Calculated properties

When the reaction HfH(NH2)(Cp)* → HfH(Cp)* + NH2* on Hf/N-terminated HfN(100) is calculated with rev-vdW-DF2, the Hf-N distance in the transition state (breaking bond) is 3.11 Å, the magnitude of the transition state's imaginary frequency (rigid slab) is 213 cm-1, the net Bader charge on the adsorbate in the transition state is -0.70 e and the zero-point correction to the forward barrier is -0.04 eV.